r²SCAN+rVV10 predicts that HgBeTe2 (space group P4_2/m, #84) has a formation energy from the elements of -0.19 eV/atom.
Experimentally, Ga2O3 (β, monoclinic, C2/m) has a formation enthalpy of -1089.1 kJ/mol, or -2.2576 eV/atom. r²SCAN+U predicts that Ga2O3 (space group C2/c, #15) has a formation energy from the elements of -2.17 eV/atom.
Experiment gives Y2O3 (Ia-3) a formation enthalpy of -1905.3 kJ/mol, or -3.9494 eV/atom (298 K). r²SCAN+U predicts that Y2O3 (space group Pnma, #62) (spin-paired calculation) has a formation energy from the elements of -3.85 eV/atom.
r²SCAN+rVV10 predicts that CuMoTe2S6 (space group P1) has a formation energy from the elements of -0.31 eV/atom.